NaMoO2 in R-3m / r2SCAN / N(E) within ~0.2 eV of E_F 0.263 states/eV per atom / mean carrier speed at the Fermi energy 6.434 10⁵ m/s